Simulation summary

## pristine Mo(110), inhibitor layer of trimethoxy(phenyl)silane (bound by SiPh(OMe)3 → SiC9H13O3* + ½ H2), inhibitor coverage 0.7 nm⁻² (molecules), 1.54 nm² cell
r2SCAN+rVV10 results
surface coverage θ from the molecules' van der Waals radii: 0.41
diameter of the largest gap in the layer: 6.2 Å
average height of each molecule's highest atom above the surface: 6.3 Å

## vacancy-compensated Lu-doped Pca2₁ ZrO2, Lu on 6.25% of cation sites and vacancies on 1.56% of O sites, zero stress, one Zr30Lu2O63 special quasirandom structure (SQS)
r2SCAN+rVV10 results
average Born effective charge of Lu: 3.87 e
average Born effective charge of Zr: 5.34 e
average Born effective charge of O: -2.67 e